{"formula": "amorphous germanium-antimony-selenium-sulfur (22 at.% Ge, 13 at.% Sb, 21 at.% Se and 44 at.% S)", "xc": "r²SCAN+rVV10", "remark": "a learned potential made the glass", "dens. [g/cm3]": 3.57}
{"formula": "a-Si-Ba-O (cation ratio Si:Ba = 60:40)", "xc": "r²SCAN+rVV10", "remark": "a learned potential made the glass", "average Z*(Ba) [e]": 2.63, "average Z*(O) [e]": -1.82, "average Z*(Si) [e]": 3.10}